Calculated properties

| Crystal | Space group | System | Method | Remark | Defect formation enthalpy ΔHf [eV] |
|---|---|---|---|---|---|
| hexagonal ZrMoS4 | P-6m2 | neutral Zr_Mo center, 24-atom cell, from the pure elements | GGA-PBE | doubtful: it includes the strain energy of another functional's geometry | -1.21 |